Task: estimate the r2SCAN result for LaZn2Al2 (space group I4/mmm).
Answer: density 5.44 g/cc, energy relative to the most stable decomposition products -36 meV atom⁻¹, cohesive energy of the solid 3.32 eV atom⁻¹ and DOS at the Fermi level 0.30 per eV per atom

Task: estimate the r²SCAN+rVV10 result for Pb2Te3 (space group C2/c).
Answer: density 7.74 g/cc, energy relative to the most stable decomposition products 78 meV atom⁻¹ and cohesive energy of the solid 3.03 eV atom⁻¹

Task: estimate the PBEsol result for Ti2Nb2V3Zn5 (space group P-6m2).
Answer: density 7.27 g/cc, energy relative to the most stable decomposition products 13 meV atom⁻¹ and DOS at the Fermi level 0.86 per eV per atom

Q: What does r2SCAN give for Gd2Fe3Ni7 (space group C2/m)?
A: The density is 8.85 g/cc, the energy relative to the most stable decomposition products is 15 meV atom⁻¹, the cohesive energy of the solid is 4.78 eV atom⁻¹ and the DOS at the Fermi level is 0.58 per eV per atom.

As measured, Zr3N4 (I-43d) has a density of 7.15 g/cm³ (cubic (c-Zr3N4)).
Task: estimate the r2SCAN result for cubic Zr3N4.
Answer: density 7.04 g/cc, energy relative to the most stable decomposition products 61 meV atom⁻¹ and cohesive energy of the solid 6.92 eV atom⁻¹

Q: What does r2SCAN give for Heusler Pd2ZrIn?
A: The density is 9.76 g/cc, the energy relative to the most stable decomposition products is -28 meV atom⁻¹, the cohesive energy of the solid is 4.82 eV atom⁻¹ and the DOS at the Fermi level is 0.65 per eV per atom.

Task: estimate the r2SCAN result for CaSc2O3 (space group Immm).
Answer: density 4.20 g/cc, energy relative to the most stable decomposition products 128 meV atom⁻¹, cohesive energy of the solid 6.21 eV atom⁻¹ and DOS at the Fermi level 0.33 per eV per atom

Q: What does HSE06 give for BaHfP2 (space group R-3m)?
A: The density is 6.40 g/cc and the energy relative to the most stable decomposition products is 28 meV atom⁻¹.

Task: estimate the r2SCAN result for LiTiAl6 (space group Fm-3m).
Answer: density 2.88 g/cc, energy relative to the most stable decomposition products 34 meV atom⁻¹, cohesive energy of the solid 3.72 eV atom⁻¹ and DOS at the Fermi level 0.28 per eV per atom

Q: What does r2SCAN give for NiGaSi (space group F-43m)?
A: The density is 6.26 g/cc, the energy relative to the most stable decomposition products is 23 meV atom⁻¹, the cohesive energy of the solid is 4.41 eV atom⁻¹ and the DOS at the Fermi level is 0.30 per eV per atom.

Experiment gives ScS (Fm-3m) a density of 3.59 g/cm³ (pycnometry).
Task: estimate the r2SCAN result for rock-salt ScS (space group Fm-3m).
Answer: density 3.62 g/cc, cohesive energy of the solid 5.60 eV atom⁻¹ and DOS at the Fermi level 0.512 per eV per atom

Q: What does r²SCAN+rVV10 give for Li7Cu3AlGe4 (space group P-43m)?
A: The density is 4.46 g/cc, the energy relative to the most stable decomposition products is 8 meV atom⁻¹, the cohesive energy of the solid is 3.24 eV atom⁻¹ and the DOS at the Fermi level is 0.25 per eV per atom.